Calculated properties

HSE06 hybrid DFT run on La4Sr3O9 (R3) finished: computed direct gap Eg,dir = 4.685 eV
HSE06@PBE run on BeLiAs (P4/nmm), -1.5% biaxial strain in the (100) plane finished: computed direct gap Eg,dir = 1.831 eV
HSE06 hybrid DFT run on AlCsH4 (F-43m) finished: computed direct gap Eg,dir = 5.766 eV, isotropic shear modulus μ (Hill approximation) = 4.42 GPa, Young's modulus (Voigt–Reuss–Hill average) = 11.01 GPa, elastic modulus C11 = 15.75 GPa, elastic modulus C12 = 2.93 GPa, elastic modulus C44 = 3.43 GPa
GW (G₀W₀@PBEsol) run on Li3PS4 (I-42m) finished: computed direct gap Eg,dir = 4.661 eV
GLLB-SC run on Zn2MgSeTe2 (Imm2), on the lattice of CdZn2SeTe2 finished: computed direct gap Eg,dir = 2.591 eV
TPSSh run on Al2ZnO4 spinel, -2.25% uniaxial strain along [110] finished: computed direct gap Eg,dir = 5.175 eV
r2SCAN0 run on Cd2HgSeTe2 (Imm2) finished: computed direct gap Eg,dir = 1.582 eV
SCAN+rVV10 run on Ca2Sr6N4Se (R3m), +1.6% biaxial strain in the (0001) plane, other dimensions held finished: computed direct gap Eg,dir = 0.539 eV
HSE06 hybrid DFT run on LaTeF (R-3m) finished: computed direct gap Eg,dir = 2.172 eV
MS1 run on LaGeN2F (Cmcm) finished: computed direct gap Eg,dir = 1.835 eV
HSE06 hybrid DFT run on PbBa2F6 (Immm) finished: computed direct gap Eg,dir = 6.765 eV
GW (G₀W₀@r2SCAN) run on GaInS2Se (Cmc21), -0.75% uniaxial strain along [010] finished: computed direct gap Eg,dir = 2.694 eV